DFT results

1. Pd4NiCuSn2 (space group Pmmm), +1.5% shear strain between [010] and [001]: DFT-PBEsol softest optical mode frequency at q = 0 (negative if unstable) 90.84 cm⁻¹
2. BeCdPb2S4 (space group P3m1, trigonal): PET-OMat-S (machine-learned potential) softest optical mode frequency at q = 0 (negative if unstable) -39.82 cm⁻¹
3. Ag2Se2SiTe2Zn (space group C2, monoclinic): PET-OMAD-S+D3(BJ) (machine-learned potential) softest optical mode frequency at q = 0 (negative if unstable) 32.90 cm⁻¹
4. As4BeCdSi2 (space group I-4, tetragonal): DFT-PBEsol softest optical mode frequency at q = 0 (negative if unstable) 70.61 cm⁻¹
5. krypton (space group P63/mmc, hexagonal), +2% uniaxial deformation along [1-100], cell otherwise fixed: r²SCAN+D3(BJ) softest optical mode frequency at q = 0 (negative if unstable) 23.12 cm⁻¹
6. NiSb2W (space group P63/mmc, hexagonal): DFT-PBEsol softest optical mode frequency at q = 0 (negative if unstable) 76.36 cm⁻¹
7. CoH6K2Mg (space group P-3m1, trigonal): DFT-HSE06 softest optical mode frequency at q = 0 (negative if unstable) 93.61 cm⁻¹
8. Be3Hg2S3Te2 (space group I-4m2, tetragonal): PET-MAD-S 1.6 (machine-learned potential) softest optical mode frequency at q = 0 (negative if unstable) 10.81 cm⁻¹
9. wurtzite cadmium oxide, -2% uniaxial strain parallel to [11-20]: AM05 softest optical mode frequency at q = 0 (negative if unstable) 53.75 cm⁻¹
10. weberite-type La3NbO7 (space group Pnma, orthorhombic), ε_biax = -1.2% in the (100) plane: DFT-r2SCAN softest optical mode frequency at q = 0 (negative if unstable) 23.69 cm⁻¹, average electronic part of the relative permittivity 4.607, n∞ (orientational average) 2.146
11. Ni13Pd2 (space group P-1, triclinic): PET-OMat-S (machine-learned potential) softest optical mode frequency at q = 0 (negative if unstable) 118.0 cm⁻¹
12. Au2Li7 (space group P-31m, trigonal): SevenNet-l3i5 (machine-learned potential) softest optical mode frequency at q = 0 (negative if unstable) 47.93 cm⁻¹